DFT results

Within r2SCAN meta-GGA, orthorhombic intermetallic CaAu₆Zn₆ (Immm) is found to have an elastic shear modulus of 25.2 GPa, an elastic modulus of 70.1 GPa, a Poisson's ratio (μ) of 0.39, a calculated density of 12.4 g/cm³, a B of 107 GPa and a universal anisotropic index of 1.2.
Within r2SCAN meta-GGA, rhombohedral barium platinum zinc silicide (Ba₂Pt₆ZnSi) (R3̄m) is found to have an average Bader charge of Ba of 1.39 e, an average Bader charge of Pt of -0.79 e, an average Bader charge of Zn of 0.45 e and an average Bader charge of Si of 1.48 e.
orthorhombic potassium lead fluoride (KPb₂F₅) (Cmcm) was studied in r2SCAN meta-GGA, where its DOS effective mass m_d* of the conduction band equals 2.0 m_0, its effective DOS N_c (T = 300 K) equals 7.1e+19 per cm³, its gap to the next-higher conduction band equals 0.00 eV, its effective mass of a hole (m*_h) equals 1.7 m_0, its valence band DOS mass equals 3.5 m_0 and its effective density of states in the valence band at 300 K equals 1.6e+20 per cm³.
Within r2SCAN meta-GGA, TaMo2 (I4/mmm) is found to have an electric field gradient V_zz at Ta of 0.95 ×10²¹ V/m², a (V_xx − V_yy)/V_zz at the Ta site of 0.00, a modulus of the tantalum nuclear quadrupole coupling e²Qq/h of 72.5 MHz, a position of the highest-frequency peak in the tantalum NQR spectrum of 15.5 MHz and an electric field gradient V_zz at Mo of 0.02 ×10²¹ V/m².
trigonal magnesium rhodium germanide (Mg₂Rh₃Ge) (P3̄m1) was studied in r2SCAN meta-GGA, where its stiffness coefficient c11 equals 283 GPa, its stiffness coefficient c12 equals 112 GPa, its stiffness coefficient c13 equals 102 GPa, its stiffness coefficient c33 equals 288 GPa, its stiffness coefficient c44 equals 86.9 GPa and its stiffness coefficient c14 equals -2.6 GPa.
Within r2SCAN+U, tetragonal K₃NpO₂F₅ (I4₁/amd) is found to have a local magnetic moment on Np of 0.80 μB and a local magnetic moment on O of -0.04 μB.
trigonal potassium mercury nickel fluoride (K₃HgNi₂F₉) (P3̄m1) was studied in r2SCAN+U, where its magnetization M equals 0.0 Bohr magnetons per atom.
chalcopyrite CuBSe₂ was studied in r2SCAN shifted to the HSE06 gap, where its computed absorption threshold measured from the band-gap energy equals 0.64 eV, its energy at which direct absorption first reaches 10 per micrometre equals 3.42 eV, its direct absorption coefficient at 589 nm equals 0.00 per μm and its theoretical maximum power conversion efficiency of a 0.5 μm thick solar cell from direct absorption equals 3.3 %.
Within HSE06 hybrid DFT, monoclinic K₂CuFe(CN)₆ (C2/m) is found to have a computed smallest direct band-gap energy E_g,dir of 3.24 eV.
triclinic C₁₈H₂₄Au₂Cl₂N₈P₂ (P1̄) was studied in r2SCAN+rVV10, where its volume equals 11 Å^3/atom.
Within r2SCAN meta-GGA, SrCu4Al6 (P-6m2) is found to have a C_abs/V of a small sphere in water (400–700 nm) of 11 μm²/μm³ and a C_abs/V of a small sphere in water (700–1350 nm) of 3.8 μm²/μm³.
orthorhombic intermetallic Sc₁₂MgCo₅ (Immm) was studied in r2SCAN meta-GGA, where its ⟨V_Bader⟩(Sc) equals 15.0 Å³, its ⟨V_Bader⟩(Mg) equals 32.9 Å³ and its ⟨V_Bader⟩(Co) equals 26.5 Å³.